Simulation summary

crystal & space group & system & theory & remark & result \\
\hline
Cs2SnHg2Te4 & P-1, #2 & neutral vacant mercury site, 36-atom supercell & DFT (PBEsol) & doubtful: a reported test of magnetic order or of stability may not show what is said of it & calculated largest energy gap near the Fermi level 0.555 eV; calculated E_LUMO − E_HOMO 0.066 eV \\
BaPt3As & Cmcm, #63 & - & DFT (r2SCAN) & - & cell volume per atom 20 Å³/atom \\
Pd4Au5 (100) surface & I4/mmm, #139 & 12.8-Å-thick slab & DFT (PBEsol) & - & work function 5.0 eV \\
In2Ga2BAs5 & Cm, #8 & tellurium replacing arsenic (site 2 of 5), 1 out of 15 & DFT (LDA) & doubtful: it includes the strain energy of another functional's geometry & ΔE_sub 0.8 eV \\
Ag5Cu4 & Fmmm, #69 & - & DFT (r2SCAN) & - & ΔH_f 0.0 eV per atom \\
Cu2HgSnSeTe3 & Cm, #8 & - & DFT (PBEsol) & - & N(E) within ~0.4 eV of E_F 0.155 states/eV per atom \\
MgHgZn2Te4 & R3m, #160 & neutral vacant zinc site (site 2 of 2), 32-atom supercell, referenced to the pure elements & MS0 & doubtful: it includes the strain energy of another functional's geometry & formation energy 2.3 eV \\
MoAl4 & Cm, #8 & magnesium replacing molybdenum (10-fold site), 1 out of 6 & DFT (PBEsol) & - & N(E) within ~0.4 eV of E_F 0.314 states/eV per atom \\
Rh5Ni & - & (110) thin film, roughly 8 Å in thickness, corresponding to a {100} face of the cubic parent & hybrid DFT (HSE06) & - & calculated band gap 0.0 eV \\
Ta2VRh & P4_2/mmc, #131 & tungsten replacing tantalum, 1 out of 16 & optB88-vdW & doubtful: it includes the strain energy of another functional's geometry & ΔE_sub 0.4 eV \\
MgRhPdZn & F-43m, #216 & calcium replacing magnesium, 1 out of 8 & DFT (r2SCAN) & doubtful & ΔE_sub 0.9 eV \\
Na3TeH & P6_3/mmc, #194 & antimony replacing tellurium, 1 out of 6 & hybrid DFT (HSE06) & - & calculated largest energy gap near the Fermi level 2.256 eV; calculated E_LUMO − E_HOMO 0.278 eV; M_tot per cell 1 Bohr magnetons; maximum atom-resolved spin moment 0.438 Bohr magnetons \\
ZrZn3 & P63/mmc & (0001) surface, 4.3 Å film & hybrid DFT (HSE06) & doubtful: it includes the strain energy of another functional's geometry & γ_surf 1.3 J/m² \\
Ta2NbW3C6 & Cm, #8 & molybdenum replacing tungsten (site 2 of 3), 1 out of 6 & rSCAN & doubtful: it includes the strain energy of another functional's geometry & ΔE_sub 0.0 eV \\
NiCN2 & Cmcm, #63 & arsenic replacing nitrogen, 1 out of 16 & hybrid DFT (HSE06) & doubtful: it includes the strain energy of another functional's geometry & ΔE_sub 3.8 eV \\
ScPtNiGa (10-10) surface & P6_3mc, #186 & 3.6-Å-thick slab & r2SCAN+rVV10 & - & work function 3.8 eV \\
GdVO4 & I41/amd & As substituting for O, 1 in 24 & DFT (PBEsol) & - & M_tot per cell 43 Bohr magnetons; maximum atom-resolved spin moment 6.879 Bohr magnetons \\
MgAgCl3 & R-3, #148 & - & r2SCAN+D3(BJ) & - & ΔH_f -1.6 eV per atom \\
PrMnGe & P4/nmm, #129 & - & PBEsol+DMFT & - & largest long-lived d-shell local moment in the paramagnetic state 2.405 Bohr magnetons; maximum equal-time d-shell moment 2.919 Bohr magnetons \\
Na3WO4Cl & P4/nmm, #129 & phosphorus replacing oxygen, 1 out of 16 & optB86b-vdW & doubtful: it includes the strain energy of another functional's geometry & ΔE_sub 5.9 eV \\
Ga4S3Te3 & Cm, #8 & ultrathin sheet, 2-layer & rVV10 & - & cleavage energy E_cl 0.3 J/m² \\
Ir2Si & Pnma, #62 & - & DFT (PBEsol) & - & N(E) within ~0.4 eV of E_F 0.481 states/eV per atom \\
Ir4Ga3Al & P4/mmm, #123 & neutral iridium antisite on the aluminum site, 32-atom supercell, referenced to the pure elements & DFT (PBEsol) & - & formation energy 3.6 eV \\
Co3Ga4 (0001) surface & R-3m, #166 & 19.2-Å-thick slab & DFT (r2SCAN) & - & N(E) within ~0.2 eV of E_F 0.668 states/eV per atom \\